First-principles data

Compound & Symmetry & Theory & Result \\
\hline
Ca7La16BeSn8O48 & R3 & a learned potential, on a structure that the potential relaxed and DFT didn't & volume after relaxation with a machine-learning interatomic potential instead of DFT 14.09 Å³ per atom; ΔEf with both energy and relaxation from an ML potential instead of DFT -3.152 eV per atom; MLP-predicted formation energy with respect to competing phases for a structure relaxed by the MLP only, without DFT 61 meV per atom \\
KRu4Sb12 & Im-3 & r2SCAN & magnetization M 0.00 μ_B/atom \\